DFT results

K2CdSnS4 (No. 5), neutral point defect K_i, 32-site supercell
functional: hybrid DFT (HSE06)
computed largest Eg near the Fermi energy: 1.778 eV
computed highest occupied to lowest unoccupied eigenvalue gap: 0.606 eV
total magnetization of the cell: 1 μB
highest spin moment of any atom: 0.196 μB
measured: undoped K2CdSnS4 (monoclinic): band gap = 2.2 eV

LiNbO2 (No. 194), point defect Co_Li, 1 in every 8 substituted
functional: DFT (r2SCAN)
computed largest Eg near the Fermi energy: 0.985 eV
computed highest occupied to lowest unoccupied eigenvalue gap: 0.985 eV

KNaS (No. 129)
functional: GW (G0W0@r2SCAN)
computed largest Eg near the Fermi energy: 4.423 eV
computed highest occupied to lowest unoccupied eigenvalue gap: 4.423 eV

YSc5InN7 (No. 160)
functional: hybrid DFT (HSE06)
computed largest Eg near the Fermi energy: 1.290 eV
computed highest occupied to lowest unoccupied eigenvalue gap: 1.290 eV

Mg3Pb12Te2S10Se3 (No. 8), pair arrangement: intermediate
functional: DFT (PBEsol)
computed largest Eg near the Fermi energy: 0.284 eV
computed highest occupied to lowest unoccupied eigenvalue gap: 0.284 eV

InGa2AlP4 (Pm), Pb substituting for In, 1 in 4
functional: TASK
computed largest Eg near the Fermi energy: 1.140 eV
computed highest occupied to lowest unoccupied eigenvalue gap: 0.000 eV

PbCo2F6 (No. 162), neutral point defect Pb_Co, 27-site supercell
functional: AM05
computed largest Eg near the Fermi energy: 0.915 eV
computed highest occupied to lowest unoccupied eigenvalue gap: 0.000 eV

Mg4CdZnO6 (No. 12), neutral point defect Zn_Mg (site 1 of 2), 24-site supercell
functional: GW (G0W0@r2SCAN)
computed largest Eg near the Fermi energy: 4.124 eV
computed highest occupied to lowest unoccupied eigenvalue gap: 4.124 eV

Ga2TaSbO8 (Cmmm), neutral O vacancy (next to 1 Ga, 1 Sb and 1 Ta), 24-atom cell
functional: GW (G0W0@r2SCAN)
computed largest Eg near the Fermi energy: 3.224 eV
computed highest occupied to lowest unoccupied eigenvalue gap: 3.224 eV

TiS3 (No. 11), point defect Pt_Ti, 1 in every 8 substituted
functional: rVV10
computed largest Eg near the Fermi energy: 0.571 eV
computed highest occupied to lowest unoccupied eigenvalue gap: 0.571 eV
measured: undoped TiS3 (P21/m): band gap = 1.3 eV

Sc2In2AlN5 (No. 166), neutral point defect H_i, 40-site supercell
functional: hybrid DFT (HSE06)
computed largest Eg near the Fermi energy: 2.442 eV
computed highest occupied to lowest unoccupied eigenvalue gap: 0.000 eV

CdGa2Se2Te2 (No. 1)
functional: MGGAC
computed largest Eg near the Fermi energy: 2.412 eV
computed highest occupied to lowest unoccupied eigenvalue gap: 2.412 eV